According to r²SCAN+rVV10, Ga2AlAsTe3 (Cm) (at 300 K) has a lattice thermal conductivity of 5.9 W/(m K), an isotopically pure lattice thermal conductivity of 6.0 W/(m K), a lattice thermal conductivity in 100 nm grains of 3.7 W/(m K), a lattice thermal diffusivity of 4.3 mm²/s, an isochoric heat capacity of 1.37 MJ/(m³ K) and a heat capacity weighted anharmonic linewidth percent of frequency of 0.80.
At the DFT-r2SCAN level, Sr3CaCu2O6 (Cm) shows a rms displacement at 298 K (Cu, a) of 0.064 Å, a rms displacement at 298 K (Cu, b) of 0.061 Å, a rms displacement at 298 K (Cu, c) of 0.082 Å, a rms displacement at 298 K (O, a) of 0.076 Å, a rms displacement at 298 K (O, b) of 0.079 Å and a rms displacement at 298 K (O, c) of 0.097 Å.
According to r²SCAN+rVV10, Bi2Te3 (R3m) (at 300 K) has a frequency below which heat is carried in 100 nm grains (50%) of 31 cm-1 and a frequency below which heat is carried in 100 nm grains (90%) of 102 cm-1.
According to DFT-r2SCAN, ZnO (P3m1) has a highest polar longitudinal frequency of 564 cm-1. When ZnO (wurtzite, P63mc) is measured, the zone-centre LO phonon is 579 cm⁻¹ (A1, Raman).
According to r²SCAN+U, BaMn2O4 (P21/m) has a highest phonon frequency of 689 cm-1, a highest longitudinal phonon frequency at gamma of 680 cm-1, a mean phonon frequency of 324 cm-1, a Debye temperature of the mean phonon frequency of 622 K, a widest phonon gap of 0 cm-1 and a zero point energy of 60.3 meV/atom.
According to DFT-r2SCAN, CaMn2P2 (P-3m1) has a rms displacement along one axis at 298 K (Ca) of 0.088 Å, a rms displacement along one axis at 298 K (Mn) of 0.086 Å and a rms displacement along one axis at 298 K (P) of 0.082 Å.
At the HSE06 + SOC level, ZnSnP2 (P-4m2) shows a undoped conductivity over relaxation time (a, 600 K) of 2.7e-05 ×10¹⁸ per Ω m s, a undoped conductivity over relaxation time (a, 900 K) of 0.0034 ×10¹⁸ per Ω m s, a undoped conductivity over relaxation time (c, 600 K) of 2.2e-05 ×10¹⁸ per Ω m s and a undoped conductivity over relaxation time (c, 900 K) of 0.0028 ×10¹⁸ per Ω m s.
According to DFT-r2SCAN, Y2Rh3Ga (R-3m) has a resistivity at 300 K of 26.0 μΩ cm.
At the DFT-r2SCAN level, La2PN (P2/c) shows a mean phonon frequency (La) of 117 cm-1, a mean phonon frequency (P) of 226 cm-1 and a mean phonon frequency (N) of 327 cm-1.
At the DFT-r2SCAN level, Mn3GaVSe8 (R3m) shows a formation energy of -0.75 eV per atom.
According to DFT-r2SCAN, PKU-5 (Al4B6O15) has an isochoric specific heat at 298 K of 0.815 J/(g K).
According to r²SCAN + SOC, CaZnGe (P63/mmc) (remark: The undoped crystal's own electrons and holes change the coefficient by 10 μV/K or more up to 10²⁰ per cm³ at 300 K, up to 10²⁰ at 600 K and up to 10²⁰ at 900 K, and the second set's often at heavier doping and lower temperature too. Those values, of which some even have their sign reversed, hang on the overlap, and on giving electrons and holes the same relaxation time. r2SCAN can close a real gap. HSE06 gives these bands no gap) has a undoped Seebeck coefficient (300 K) of -25 μV/K, a undoped Seebeck coefficient (600 K) of -28 μV/K and a undoped Seebeck coefficient (900 K) of -26 μV/K.